Calculated properties

monoclinic Sc₅Ru(001) (C2/m) by r2SCAN+rVV10 -> surface energy 1.36 J/m2
monoclinic Ag₃InI₆(311̄) (C2) by r2SCAN+rVV10 -> surface energy 0.20 J/m2
tetragonal La₉In₄(211) (I4/m) by r2SCAN -> surface energy 0.85 J/m2
orthorhombic CaY₂Ge₄O₁₂(041) (Cmme) by r2SCAN -> surface energy 1.26 J/m2
orthorhombic MoPt₂Si₃(121) (Pmc2₁) by r2SCAN -> surface energy 2.02 J/m2
rhombohedral NiMo₁₇N₃₆(101̄4) (R3m) by r2SCAN (remark: perhaps lowered by a distortion) -> surface energy 2.10 J/m2
A15 Nb₃Au(211) by r2SCAN+rVV10 -> surface energy 2.55 J/m2
tetragonal NaLa₂₀Ag₃S₃₂(102) (I4̄) by r2SCAN -> surface energy 0.68 J/m2
tetrarooseveltite (BiAsO₄), (101)-oriented surface by r2SCAN+rVV10 -> surface energy 0.76 J/m2
hexagonal RuIr₂Si₂(112̄3) (P6̄m2) by r2SCAN -> surface energy 1.11 J/m2
Cu3GeS4 (I-42m), (001) surface by r2SCAN -> surface energy 0.64 J/m2
orthorhombic Ag₂PbGeS₄(001) (Ama2) by r2SCAN -> surface energy 0.35 J/m2